formula & space group & system & theory & calculated widest band gap in the vicinity of the Fermi level [eV] & calculated highest occupied to lowest unoccupied eigenvalue gap [eV] \\
\hline
trigonal ordered Cd₀.₈₇₅Zn₀.₁₂₅Se₀.₆₂₅Te₀.₃₇₅ & P3m1 & neutral Te-on-Se antisite defect (site 3 of 5), 48-site supercell & HISS & 1.295 & 1.295 \\